Simulation summary

formula; space group; case; functional; remark; result; experiment
hexagonal N; #194; 0.5 GPa; HSE06+D3; doubtful: two programs disagree under rVV10; "lattice constant c 7.258 Å; shortest distance from N to its first shell of neighbours 1.102 Å; longest distance from N to its first shell of neighbours 1.102 Å; change in volume -8.977 %"; N (hexagonal, P63/mmc) at ambient pressure: a = 4.04, c = 6.63 Å
MgSeO; P213; -; DFT-LDA; -; hole mass (harmonic mean over directions) 1.232 m_e; -
rhombohedral CdAlSbSe; #160; biaxially strained by -3.6% in the (0001) plane; GGA-PBEsol; -; calculated band gap 0.2 eV; -
Au2HgGeTe4; I-42m; +1% uniaxial strain along [100], other dimensions held; GGA-PBEsol; -; "density of states within about 0.2 eV of the Fermi level 0.175 states/eV per atom; energy relative to the unstrained cell 0.627 meV/atom; uniaxial stress, positive in tension 0.647 GPa"; -